Calculated properties

Q: What does RPBE//r2SCAN+rVV10 give for the etch step (*Ge)(*Si)(*SiF)SiF + F(g) → Si-F-Si, with the radical bridging the two atoms whose bond has parted (F• breaking the Si-Si dimer bond; Ge in place of one of the site's Si neighbours) on (2×1) Si(100) with F on every dimer atom, one each (lateral cell area of 1.18 nm²) (remark: not checked against measurements; its electronic state is in doubt)?
A: The reaction energy from the separated reactants to the product is -3.30 eV.

Q: What does rev-vdW-DF2 give for the Langmuir–Hinshelwood step Ni(tmeda)Cl2* + AlH2* → Ni(tmeda)Cl* + AlH2Cl* on Al-terminated NiAl(100) (tmeda: tetramethylethylenediamine) (remark: this method puts whole depositions too far uphill)?
A: The surface reaction energy ΔE, each adsorbate in its own cell is -0.13 eV.

Task: estimate the RPBE//rev-vdW-DF2 result for the reaction cyclo[CCHCHCHCH]* → CHCHCHCHC* on Si/Ti-terminated C54-TiSi2(131) (axes a < b < c) (remark: not checked against measurements).
Answer: surface reaction energy ΔE, each adsorbate in its own cell 0.66 eV

Q: What does RPBE//r2SCAN+rVV10 give for the etch step *Zn + *OH + HI(g) → *Zn-I + H2O(g) (HI turning OH into H2O) on hydroxylated w-ZnO(0001), bridging OH 5.6 nm⁻² (periodic slab with a lateral area of 1.08 nm²) (remark: not checked against measurements; the polar slab has an unscreened field)?
A: The reaction energy from separated reactants to separated products is -1.20 eV, the reaction energy ΔE at the most favourable site found (isolated reactants to isolated products) is -1.46 eV and the ΔE (separated reactants → adsorbed products) is -1.79 eV.

Q: What does r2SCAN+rVV10 give for the reaction Bi (adatom) + Si (top layer) → Bi (top layer) + Si (adatom) (an adatom's exchange into the top layer) on clean Si(001)-2×1, strained by −3.0% in its plane (2.22 nm² cell) (remark: not checked against measurements)?
A: The reaction energy ΔE is 0.05 eV and the reaction energy to the product at the most stable site found is -0.13 eV.

Task: estimate the optB88-vdW//rev-vdW-DF2 result for the dissociation of adsorbed CH3CH2I into adsorbed CH2CH2I and H on CO-precovered Rh(111) (9.9 CO per nm²) (simulation cell of 1.01 nm² in the surface plane) (remark: not checked against measurements).
Answer: surface reaction energy ΔE, each adsorbate in its own cell 0.95 eV

Q: What does optB88-vdW//rev-vdW-DF2 give for the reaction Al(EtCp)* → Al* + (EtCp)* on Al-terminated Ni2Al3(10-11) (remark: this method puts whole depositions too far uphill)?
A: The surface reaction energy ΔE, each adsorbate in its own cell is -0.81 eV.

Task: estimate the RPBE//rev-vdW-DF2 result for the conversion of adsorbed SiCH3 and H into adsorbed CH4 and Si on Si-terminated HfSi(210) (axes b < c < a) (remark: not checked against measurements).
Answer: surface reaction energy ΔE, each adsorbate in its own cell -0.48 eV

Task: estimate the r2SCAN+rVV10//rev-vdW-DF2 result for the reaction N2H4* → NH2NH* + H* on Ir(211) precovered with 1.6 hfac per nm² (1.82 nm² cell, hfac: hexafluoroacetylacetonate) (remark: not checked against measurements).
Answer: surface reaction energy ΔE, each adsorbate in its own cell 0.03 eV

Task: estimate the PBE0-D3(BJ) on r2SCAN+rVV10 geometries result for the reaction Si-OH + HBr → Si-Br + H2O of one molecule with one Si-OH bond in a-SiO2 (1 OH per 6 Si, Si36O75H6 supercell) (single typical site, bond length 1.61 Å, target Si coordination: 4 O, leaving O coordination: 1 H and 1 Si, angle to the bond at O: 121°) (remark: the same calculation in r2SCAN+rVV10 missed its lab check on reaction energies; the glass is a bond-switching model; includes a lasting rearrangement of the glass).
Answer: ΔE_rxn (vs. free molecule + empty glass, by-product removed to the gas phase, negative = favourable) 0.58 eV

Task: estimate the optB88-vdW//rev-vdW-DF2 result for Al(CH3)2Cl* → Al(CH3)2* + Cl* on Al/Co-terminated CoAl(110) with 6.6 preadsorbed CH3 per nm² (simulation cell of 0.91 nm² in the surface plane) (remark: this method puts whole depositions too far uphill; the layer rearranges into a higher form than its reference, and a lower one may exist; an adsorbed state may be short-lived).
Answer: surface reaction energy ΔE, each adsorbate in its own cell 0.05 eV

Q: What does PBE0-D3(BJ) on r2SCAN+rVV10 geometries give for the reaction Si-C + CH3OH → Si-OCH3 + H-C of one molecule with one Si-C bond in carbon-bridged OSG (SiCOH) with bridging CH2:O = 1:3 (model Si32C16O48H32) (one bond chosen for product stability, 1.84 Å long, coordination 3 O + 1 C at the attacked Si and 2 H + 2 Si at the leaving C, angles to the bond at that C 106°, 111°, 117°) (remark: the same calculation in r2SCAN+rVV10 missed its lab check on reaction energies; the glass is a bond-switching model)?
A: The reaction energy relative to the gas-phase molecule and the pristine glass (negative = exothermic) is -1.28 eV.